DFT results

* Bi6TaO12 (space group R-3): r2SCAN+rVV10 shear modulus 29 GPa, Young's modulus 78 GPa
* Heusler Co2FeGe (space group Fm-3m): r2SCAN least plasma energy over polarisations 5.92 eV, ratio of the second-greatest to the greatest of the three principal plasma energies 1, share of sunlight that a flat surface absorbs 42 %, transmittance of daylight through a film 10 nm thick 13 %, plasmonic quality −ε1/ε2 at 633 nm 0.00, reflectance at 633 nm 57 %
* tetragonal titanium indium antimonide Ti5InSb2 (space group I4/mcm): r2SCAN density 6.65 g/cm³, energy above competing phases -7 meV/atom, cohesive energy 4.33 eV/atom, states at Fermi level 0.68 per eV per atom
* Mn6AlSi (space group C2/m), double counting: fixed, bands: r2scan, kelvin: 600: r2SCAN+DMFT at 600 K with a fixed double counting resistivity's change with a tenth of the assumed scattering rate 2 %, paramagnet's power factor at 600 K by DMFT 0.2 μW/(cm K²), paramagnet's electronic thermal conductivity at 600 K by DMFT 9.2 W/(m K)
* hexagonal Cd(SH)I (space group P63mc): r2SCAN+rVV10 volume 24 Å³ per atom
* Ti2AlN (space group P63/mmc): r2SCAN, for the best-conducting or the mean polarisation (remark: above a zero of ε1 at 0.78 eV that is too damped to count) energy of the lowest plasmon for the best-conducting or the mean polarisation 15.34 eV
* tetragonal calcium scandium tin oxide Ca2Sc2Sn2O (space group I4/mmm): Boltzmann equation in the hybrid HSE06 share of the lattice thermal conductivity that is tunnelling between modes at 300 K by the Boltzmann equation in HSE06 3.17 %, mean width of the phonons, as a share of their frequency, in HSE06 at 300 K 1.8 %
* HgGe(PO4)2 (space group C2/m): HSE06 computed band gap 4.5 eV
* Lu2S3 (space group R-3c): r2SCAN Debye mean of the sound speeds 2.63 km/s, highest sound speed in any direction 4.67 km/s, lowest sound speed in any direction 2.16 km/s, acoustic impedance of a polycrystal 28.3 MRayl, least lattice thermal conductivity at 300 K by Cahill's model 0.59 W/(m K)
* monoclinic hafnium zirconium carbide HfZr2C2 (space group C2/c): r2SCAN share of the positive part of the expansion at 300 K that modes with a negative Grüneisen parameter cancel, by r2SCAN 0.00 %, mean linear thermal expansion at 300 K in the full quasi-harmonic approximation by r2SCAN 5.6 10⁻⁶/K
* tetragonal silver zinc indium telluride AgZnInTe3 (space group I-42d): DD-RSH-CAM with spin-orbit coupling computed band gap 1.3 eV
* RaMnPF (space group P4/nmm), (001) surface, no spin: r2SCAN surface energy 0.8 J/m²
* rhombohedral holmium vanadium oxide Ho3VO6(12-32) surface (space group R-3): r2SCAN surface energy 1.5 J/m²
* layered LiNbO2: r2SCAN, of the electrons alone, at long wavelengths birefringence 1.344, refractive index 2.874
* Rb2SiAs2 (space group Ibam): AMSET without the carriers' screening of phonons (r2SCAN's bands fitted to HSE06's, with spin-orbit coupling) mobility of electrons at 600 K by AMSET 6 cm²/(V s), peak power factor with electrons at 600 K by AMSET 9.4 μW/(cm K²), Seebeck coefficient with 10¹⁹ electrons per cm³ at 600 K by AMSET -447 μV/K, peak figure of merit with electrons at 600 K for an assumed lattice 0.33, mobility of electrons at 600 K by AMSET along the second-best axis 4 cm²/(V s), rate at which polar phonons scatter electrons in the pure crystal at 600 K 353.5 per ps
* SrMnTeO6 (space group P312), (11-22) surface: r2SCAN surface energy 1.1 J/m²